At the DFT (r2SCAN) level, the (11-20) surface of HgAsP (R3m) (7.0 Å film) shows a specific surface energy of 0.39 J m⁻². At the r2SCAN+rVV10 level, a palladium substitutional on gold (next to 2 In, 2 Sb and 2 Sn) in tetragonal gold indium tin antimonide Au4InSnSb2 (#139) (1 in 16) (remark: doubtful) shows a density of states within about 0.4 eV of the Fermi energy of 0.454 states/eV per atom. At the DFT (PBEsol) level, V3Si5Ge (C2) shows a calculated VBM–CBM gap of 0.00 eV. According to PET-OMat-S (machine-learned potential), a (1 1 0)-oriented surface of cubic Ti-Ni-Cu-Al compound TiNiCuAl (#216) (8.3 Å film) has a specific surface energy of 1.84 J m⁻². At the DFT (r2SCAN) level, La2Rh4AgAs3 (P-4m2) shows a density of states within about 0.4 eV of the Fermi energy of 0.515 states/eV per atom. At the optB86b-vdW level, Ga substituting for Si (site 2 of 2) in Pd2Si (P31m) (1 in 9) shows a density of states within about 0.4 eV of the Fermi energy of 0.260 states/eV per atom. At the DFT (PBEsol) level, a neutral hafnium-on-tin antisite defect in hexagonal Hf-Ag-Sn compound Hf5AgSn3 (#193) (36-atom cell, from the pure elements) shows a defect formation enthalpy ΔHf of 1.81 eV. At the hybrid DFT (HSE06) level, the (11-20) surface of TaNb2VN4 (P-6m2) (5.8 Å film) (remark: doubtful) shows a magnetization M of 0.21 μB per atom.